hexagonal Fe6Ge4Si2Ti (space group No. 191), +1.5% uniaxial strain along [1-100] by hybrid DFT (HSE06) => calculated bandgap 0.00 eV
rhombohedral AsCuK2PRb3 (space group No. 166), R-3m order with 0% unlike pairs by DFT (PBEsol) => ΔHf -0.27 eV atom⁻¹
tetragonal BaFSe2Y (space group No. 123) by DFT (PBEsol) (remark: without LO-TO splitting) => highest-frequency Γ mode without LO–TO splitting 426 cm-1
tetragonal BHf4N4Sn (space group No. 87) by DFT (r2SCAN) => mean atomic volume 12.4 A^3/atom
rhombohedral Co3FeSc2 (space group No. 166), +1.6% biaxial strain in the (0001) plane, other dimensions held by MACE-MPA-0 (machine-learned potential) => strain energy 6.168 meV per atom, mean in-plane normal stress in the tension-positive convention 4.235 GPa
Ti2ZrSnS8 (space group P2/m), on the lattice of Hf2ZrSnS8 by evGW0@r2SCAN => calculated bandgap 1.17 eV
rhombohedral Al3Cu3Ni (space group No. 160) by DFT (r2SCAN) => D_calc 6.069 g/cm^3, average nearest-neighbor distance 2.508 Å, unit-cell parameter a 2.706 Å, unit-cell edge length c 42.76 Å, ⟨dNN⟩ (Ni site, 12-fold coordination) 2.580 Å
monoclinic Al5As2N3 (space group No. 5) by DFT (PBEsol) (remark: doubtful) => average ε∞ 8.445, polarization-averaged long-wavelength refractive index 2.906